PBEsol run on GaAl3AsSb3 in P3m1, No. 156, +2.4% uniaxial strain along [0001], other dimensions held finished: lowest zone-center optical phonon frequency (negative if imaginary) = 41.86 cm^-1